Simulation summary

Mo2GaC in P63/mmc (on the lattice of Hf2GaC) was studied in DFT-PBEsol, where its resistivity at 300 K equals 66.7 μΩ cm.